Computed values

crystal	symmetry	system	theory	remark	result
beta-Ga₂O₃	-	Hf incorporated on the Ga sublattice, 4i site, CN = 6 (O), mean d = 2.00 Å	DD-RSH-CAM	-	distance from the Hf atom to its nearest neighbour, O (charge +1) 2.02 Å; displacement of the Hf atom from the lattice site (charge +1) 0.06 Å
bixbyite Y₂O₃	-	Hf incorporated on the Y sublattice, Wyckoff position 24d, coordinated by 6 O at an average distance of 2.28 Å	HSE06	this charge state isn't settled	distance from the Hf atom to its nearest neighbour, O (charge -1) 2.08 Å; displacement of the Hf atom from the lattice site (charge -1) 0.43 Å
rutile GeO2	P42/mnm	Hf on Ge's site	HSE06	-	distance from the Hf atom to its nearest neighbour, O (charge 0) 2.03 Å; displacement of the Hf atom from the lattice site (charge 0) 0.00 Å